Formula	Space group	Functional	Calculated band gap [eV]
Cs1 F3 Pt1	Pm-3m	r²SCAN	1.2